Relaxed structures from a DFT study of the reaction Si2Cl6* → 2 SiCl3* on Si-terminated tetragonal MoSi2(112) precovered with 4.8 I per nm²

They can include metastable forms and reference structures, such as a clean host or a free molecule. Learned potentials proposed many of the starting structures, and made any amorphous part.

A slab (I6Mo24Si60), relaxed in rev-vdW-DF2 with the first 48 atoms held:
90
Lattice="12.8556 0 0 -3.222 9.6417 0 0 0 30" pbc="T T F"
Si 3.178 3.18 6
Si 9.606 3.18 6
Si -0.039 6.394 6
Si 6.389 6.394 6
Si 3.172 9.608 6
Si 9.6 9.608 6
Si 5.609 2.397 6.673
Si 12.036 2.397 6.673
Si 2.392 5.611 6.673
Si 8.82 5.611 6.673
Si -0.825 8.825 6.673
Si 5.603 8.825 6.673
Mo 1.581 1.583 7.321
Mo 8.009 1.583 7.321
Mo 4.793 4.797 7.321
Mo 11.22 4.797 7.321
Mo 1.576 8.011 7.321
Mo 8.004 8.011 7.321
Si 3.982 0.769 7.968
Si 10.41 0.769 7.968
Si 0.765 3.983 7.968
Si 7.193 3.983 7.968
Si 3.977 7.197 7.968
Si 10.404 7.197 7.968
Si 3.196 3.199 8.641
Si 9.624 3.199 8.641
Si -0.02 6.413 8.641
Si 6.407 6.413 8.641
Si 3.191 9.627 8.641
Si 9.619 9.627 8.641
Mo 5.597 2.385 9.289
Mo 12.024 2.385 9.289
Mo 2.38 5.599 9.289
Mo 8.808 5.599 9.289
Mo -0.836 8.813 9.289
Mo 5.591 8.813 9.289
Si 1.57 1.571 9.937
Si 7.997 1.571 9.937
Si 4.781 4.785 9.937
Si 11.209 4.785 9.937
Si 1.564 7.999 9.937
Si 7.992 7.999 9.937
Si 4 0.787 10.609
Si 10.428 0.787 10.609
Si 0.784 4.001 10.609
Si 7.212 4.001 10.609
Si 3.995 7.215 10.609
Si 10.423 7.215 10.609
Mo 9.613 9.616 11.245
Mo 3.197 3.214 11.255
Mo 9.6 3.181 11.273
Mo -0.016 6.407 11.266
Mo 6.396 6.399 11.271
Mo 3.191 9.614 11.291
Si 12.037 2.421 11.845
Si -0.816 8.822 11.848
Si 5.62 2.414 11.87
Si 8.847 5.53 11.867
Si 2.398 5.619 11.859
Si 5.529 8.85 11.874
Si 8.079 8.049 12.46
Si 4.81 4.828 12.589
Si 1.58 1.572 12.685
Si 8.057 1.611 12.776
Si 11.22 4.822 12.797
Si 1.593 8.017 12.752
Mo 3.957 0.801 13.1
Mo 10.494 0.761 13.14
Mo 0.807 4.011 13.148
Mo -2.414 7.252 13.157
Mo 7.162 4.055 13.285
Mo 4.032 7.16 13.277
Si 6.264 0.37 13.837
Si 3.123 3.174 13.816
Si 9.655 9.572 13.84
Si 9.944 3.076 13.86
Si -0.018 6.41 13.85
Si 8.407 6.226 14.163
Si 6.248 8.375 14.151
Si -0.509 2.248 14.335
Si 5.332 2.641 14.528
Si 2.37 5.587 14.488
Si -0.689 8.827 14.468
Si 5.976 5.984 14.554
I 3.702 8.572 15.83
I 8.501 3.607 15.893
I 5.119 2.271 17.014
I 2.051 5.314 16.97
I -0.937 8.771 16.967
I 6.148 6.182 17.128
